Calculated properties

r2SCAN gives the recoil ejection of HfCl from the surface of amorphous HfO<sub>2</sub> (6.7 OH per nm²) after substitution of Cl for OH at 6.7 per nm² (kick along the outward normal to the group HfCl as a whole, which has 2 Hf-O and 3 Hf-Cl bonds to the surface and whose Hf lies 2.37 Å below the highest atom, 1.19 nm² cell at 0 K) (remark: a learned potential made the glass) a mean length of its Hf-O bonds to the surface before the kick of 1.97 angstrom, a mean length of its Hf-Cl bonds to the surface before the kick of 2.60 angstrom, an intragroup Hf-Cl bond length before the kick of 2.38 angstrom, a pre-recoil total Bader charge of the fragment of 1.84 e, an initial Bader charge of the Hf recoil atom of 2.48 e and an avg. Bader charge (bonded Cl neighbors, pre-kick) of -0.65 e.